Simulation summary

rock salt magnesium oxide, hafnium incorporated on the magnesium sublattice, in its lowest form at each charge by HSE06 hybrid DFT (remark: the supercell may bias an open shell's anisotropy; not checked against measurements) -> formation energy change ΔE<sub>form</sub> of the defect in charge state 0 for a -1.5% hydrostatic change in cell volume 153 meV, formation energy change ΔE<sub>form</sub> of the defect in charge state 0 for a +1.5% hydrostatic change in cell volume -149 meV, strain-induced change in formation energy of the defect in charge state 0, most favourable orientation, (001) biaxial strain of -2% 244 meV, E<sub>form</sub>(ε = -1%) − E<sub>form</sub>(ε = 0), uniaxial σ ∥ [110], q = 0, lowest-energy orientation 36 meV, E<sub>form</sub>(ε = +1%) − E<sub>form</sub>(ε = 0), uniaxial σ ∥ [110], q = 0, lowest-energy orientation -109 meV